MnGaO3 [P63/mmc]
functional: SCAN
net magnetic moment: 0.80 μB/atom

Fe₂NbSr₃Se₉ [P3̄m1]
functional: PBEsol+SOC
net magnetic moment: 0.42 μB/atom

MnScCsI₆ [P312], (0001) in-plane biaxial strain of +3%, no out-of-plane cell relaxation
functional: WC
net magnetic moment: 0.56 μB/atom

Co₇Fe [Fm3̄m], under biaxial strain of -1% in the (001) plane
functional: DFT (PBEsol)
net magnetic moment: 1.71 μB/atom

RbLiRhF6 [P312]
functional: AM05
net magnetic moment: 0.11 μB/atom

RuBi6O12 [R-3]
functional: WC
net magnetic moment: 0.10 μB/atom

VN4 [P-1]
functional: DFT (PBEsol)
remark: not the ground state
net magnetic moment: 0.28 μB/atom

Al₄Cr [I4/m], ferromagnetically ordered
functional: vdW-DF-cx
net magnetic moment: 0.09 μB/atom

NbV3Se6Te2 [P3m1], on the lattice of NbZr3Se6Te2
functional: rev-vdW-DF2
net magnetic moment: 0.29 μB/atom

NpAu2Sn2 [I4/mmm]
functional: OFR2
remark: not the ground state
net magnetic moment: 0.85 μB/atom

NiPrSi [P4/nmm]
functional: DFT (PBEsol)
net magnetic moment: 0.79 μB/atom

GaNiPtCo [P4/nmm]
functional: r2SCAN meta-GGA
net magnetic moment: 0.56 μB/atom